hexagonal La3Sr2Si7 [P-62m] by DFT (r2SCAN) → average net Bader charge per Sr atom 1.34 e, average net Bader charge per La atom 1.32 e, average net Bader charge per Si atom -0.95 e
hexagonal Ni13La3B2 [P6/mmm] by DFT (r2SCAN) → average net Bader charge per La atom 1.42 e, average net Bader charge per Ni atom -0.27 e, average net Bader charge per B atom -0.36 e
orthorhombic ZrCu2Ge [Cmcm] by DFT (r2SCAN) → average net Bader charge per Cu atom -0.42 e, average net Bader charge per Zr atom 1.60 e, average net Bader charge per Ge atom -0.76 e
tetragonal AlGaSc6 [P4/mmm] by DFT (r2SCAN) → average net Bader charge per Ga atom -2.37 e, average net Bader charge per Al atom -2.38 e
triclinic ScN2H6Cl3 [P-1] by r²SCAN+rVV10 → average net Bader charge per Sc atom 2.05 e, average net Bader charge per N atom -1.23 e, average net Bader charge per H atom 0.43 e, average net Bader charge per Cl atom -0.72 e
tetragonal AgIr3La2As4 [P-4m2] by DFT (r2SCAN) → average net Bader charge per La atom 1.63 e, average net Bader charge per Ir atom -0.78 e, average net Bader charge per Ag atom -0.02 e, average net Bader charge per As atom -0.22 e
tetragonal PtSr2Ba2 [P4/mmm] by DFT (r2SCAN) → average net Bader charge per Ba atom 0.88 e, average net Bader charge per Sr atom 0.12 e, average net Bader charge per Pt atom -2.01 e
orthorhombic OsTh2Si3 [Fmmm] by DFT (r2SCAN) → average net Bader charge per Th atom 1.77 e, average net Bader charge per Os atom -1.79 e, average net Bader charge per Si atom -0.58 e
tetragonal ZrHfSi2O8 [I-4m2] by DFT (r2SCAN) → average net Bader charge per Hf atom 2.81 e, average net Bader charge per Zr atom 2.77 e, average net Bader charge per Si atom 3.32 e, average net Bader charge per O atom -1.53 e
trigonal Pd6S [P-31c] by DFT (r2SCAN) → average net Bader charge per Pd atom 0.03 e, average net Bader charge per S atom -0.16 e
orthorhombic GaCrTa [Imma] by DFT (r2SCAN) → average net Bader charge per Ta atom 0.56 e, average net Bader charge per Cr atom 0.08 e, average net Bader charge per Ga atom -0.64 e
rhombohedral MnBaF6 [R-3] by r²SCAN+U → average net Bader charge per Ba atom 1.80 e, average net Bader charge per Mn atom 2.26 e, average net Bader charge per F atom -0.68 e